Calculated properties

Crystal	System	Theory	Remark	Result
amorphous oxide with a metal composition of In:Ga:Zn = 5:1:6	In atom (bonded to 5 O; 3.73 Å from the defect) at an O vacancy holding one H (charge +1; as H on metal; the missing O was bonded to 2 In and 2 Zn; nearest metals Zn at 1.7 Å, In at 2.0 Å, In at 2.6 Å, Zn at 2.8 Å and Zn at 3.0 Å)	LAK on r²SCAN geometries	such values missed their lab check, which had only other elements; a learned potential made the glass	¹¹⁵In quadrupolar coupling constant C_Q 83 MHz
amorphous indium zinc oxide with an atomic In:Zn ratio of 2:1	In atom (bonded to 5 O; 3.16 Å from the defect) at an O vacancy (charge 0; the missing O was bonded to 3 In; nearest metals In at 1.7 Å, In at 2.3 Å, In at 2.5 Å, In at 3.0 Å and In at 3.2 Å)	HSE06 on r²SCAN geometries	such values missed their lab check, which had only other elements; a learned potential made the glass; the structure isn't a minimum in HSE06	¹¹⁵In quadrupolar coupling constant C_Q 349 MHz
amorphous oxide with a metal composition of In:Ga:Zn = 3:2:1	In atom (bonded to 5 O at 2.07 to 2.19 Å) (the lower in coupling of 2 such), defect-free, quenched sample 6	r²SCAN with semicore states	such values missed their lab check, which had only other elements; a learned potential made the glass	¹¹⁵In quadrupolar coupling constant C_Q 99 MHz
amorphous indium zinc oxide with an atomic In:Zn ratio of 5:1	In atom (neighbours O at 2.14, 2.15, 2.19, 2.20, 2.25 and 2.32 Å; nearest metal In at 3.27 Å; 2.37 Å from the defect) at interstitial H (charge +1; as a hydroxyl; nearest metals Zn at 2.3 Å, In at 2.4 Å, In at 2.4 Å, In at 2.6 Å and In at 3.7 Å)	HSE06 on r²SCAN geometries	such values missed their lab check, which had only other elements; a learned potential made the glass	¹¹⁵In quadrupolar coupling constant C_Q 132 MHz; quadrupolar asymmetry parameter η_Q 0.57
glassy In₂O₃	In atom (bonded to 5 O; 3.35 Å from the defect) at interstitial H (charge -1; as H on metal; nearest metals In at 1.9 Å, In at 2.1 Å, In at 2.9 Å, In at 3.3 Å and In at 3.4 Å)	LAK on r²SCAN geometries	such values missed their lab check, which had only other elements; a learned potential made the glass; usually not the lowest form at this charge	¹¹⁵In quadrupolar coupling constant C_Q 183 MHz
amorphous In-Ga-Zn oxide (In:Ga:Zn = 3:1:1)	In atom (bonded to 6 O; to 5 O without the defect; 3.03 Å from the defect) at an O vacancy (charge +2; the missing O was bonded to 3 In; nearest metals In at 2.4 Å, In at 2.5 Å, In at 3.0 Å, Zn at 3.1 Å and In at 3.2 Å)	HSE06 on r²SCAN geometries	such values missed their lab check, which had only other elements; a learned potential made the glass	¹¹⁵In quadrupolar coupling constant C_Q -141 MHz
amorphous indium gallium oxide with an atomic In:Ga ratio of 3:1	In atom (bonded to 6 O at 2.15 to 2.64 Å), defect-free, quenched sample 5	r²SCAN with semicore states	such values missed their lab check, which had only other elements; a learned potential made the glass	¹¹⁵In quadrupolar coupling constant C_Q 283 MHz
amorphous oxide with a metal composition of In:Ga:Zn = 10:1:1	In atom (with a share of the trapped electrons; neighbours O at 2.17, 2.30, 2.33 and 2.58 Å; nearest metal In at 3.02 Å; 1.56 Å from the defect) at an O vacancy holding one H (charge -1; as H on metal; the missing O was bonded to 2 In and 1 Ga; nearest metals In at 1.6 Å, In at 2.1 Å, Ga at 2.4 Å, Zn at 3.6 Å and In at 3.9 Å)	LAK on r²SCAN geometries	such values missed their lab check, which had only other elements; a learned potential made the glass; it may ionize in a larger cell; metals trap two of the electrons, and in HSE06 such forms are almost never as stable as charge +1; the sign means little, as η is near 1	¹¹⁵In quadrupolar coupling constant C_Q -225 MHz; quadrupolar asymmetry parameter η_Q 0.95
amorphous indium gallium oxide with an atomic In:Ga ratio of 2:1	In atom (bonded to 5 O; to 6 O without the defect; 2.72 Å from the defect) at two interstitial H from a split H2 (charge 0; as one H on metal and a hydroxyl; the metals nearest to either H are In at 1.8 Å, Ga at 2.6 Å, In at 2.7 Å, In at 2.7 Å and In at 2.8 Å)	HSE06 on r²SCAN geometries	such values missed their lab check, which had only other elements; a learned potential made the glass	¹¹⁵In quadrupolar coupling constant C_Q -343 MHz
amorphous In-Zn oxide (In:Zn = 1:2)	In atom (bonded to 4 O; 2.63 Å from the defect) at interstitial H (charge -1; as a hydroxyl; nearest metals Zn at 2.4 Å, Zn at 2.4 Å, In at 2.6 Å, In at 2.7 Å and Zn at 2.7 Å)	LAK on r²SCAN geometries	such values missed their lab check, which had only other elements; a learned potential made the glass; it may ionize in a larger cell; metals trap two of the electrons, and in HSE06 such forms are almost never as stable as charge +1; includes a lasting rearrangement of the glass	¹¹⁵In quadrupolar coupling constant C_Q 284 MHz
amorphous InGaZnO4	In atom (bonded to 6 O; 3.70 Å from the defect) at an O vacancy holding one H (charge -1; as H on metal; the missing O was bonded to 2 In and 2 Zn; nearest metals Zn at 1.8 Å, Zn at 2.0 Å, In at 2.1 Å, In at 2.6 Å and Zn at 3.8 Å)	HSE06 on r²SCAN geometries	such values missed their lab check, which had only other elements; a learned potential made the glass; it may ionize in a larger cell; metals trap two of the electrons, and in HSE06 such forms are almost never as stable as charge +1	¹¹⁵In quadrupolar coupling constant C_Q -101 MHz
amorphous indium gallium oxide with an atomic In:Ga ratio of 1:1	In atom (bonded to 5 O; 2.58 Å from the defect) at interstitial H (charge -1; as a hydroxyl; nearest metals Ga at 2.3 Å, Ga at 2.6 Å, In at 2.6 Å, Ga at 2.7 Å and In at 2.7 Å)	r2SCAN	such values missed their lab check, which had only other elements; a learned potential made the glass; metals trap two of the electrons, and in HSE06 such forms are almost never as stable as charge +1; includes a lasting rearrangement of the glass	¹¹⁵In quadrupolar coupling constant C_Q -182 MHz; quadrupolar asymmetry parameter η_Q 0.61
amorphous oxide with a metal composition of In:Ga:Zn = 1:1:4	In atom (bonded to 5 O; to 6 O without the defect; 2.44 Å from the defect) at an O vacancy (charge +2; the missing O was bonded to 1 In and 3 Zn; nearest metals Zn at 1.8 Å, Zn at 2.0 Å, Zn at 2.2 Å, In at 2.4 Å and Ga at 3.5 Å)	r2SCAN	such values missed their lab check, which had only other elements; a learned potential made the glass	¹¹⁵In quadrupolar coupling constant C_Q -246 MHz; quadrupolar asymmetry parameter η_Q 0.77
amorphous indium gallium oxide with an atomic In:Ga ratio of 1:5	In atom (bonded to 6 O; 3.70 Å from the defect) at an O vacancy with one H 3.2 Å away (charge -1; as H on metal; the missing O was bonded to 3 Ga; the metals nearest to the vacant site are Ga at 1.6 Å, In at 1.8 Å, Ga at 2.1 Å, Ga at 3.1 Å and Ga at 3.4 Å)	HSE06 on r²SCAN geometries	such values missed their lab check, which had only other elements; a learned potential made the glass; metals trap two of the electrons, and in HSE06 such forms are almost never as stable as charge +1; the sign means little, as η is near 1	¹¹⁵In quadrupolar coupling constant C_Q 231 MHz